DFT results

According to MACE-MPA-0 (machine-learned potential), orthorhombic Hf3TiN4 (#65) has a volume per atom of 11.2 Å³ per atom.
According to r²SCAN+rVV10, monoclinic La4RuIrAg2 (#6) has a DOS within ~0.4 eV of EF of 0.634 states/eV per atom.
According to r²SCAN0, orthorhombic Cd4ZnSe2Te3 (#44) has a calculated lowest direct band-gap energy E_dir of 2.314 eV.
According to DFT-LDA, monoclinic RbTaSI4 (#5) has an E_f of -1.17 eV atom⁻¹.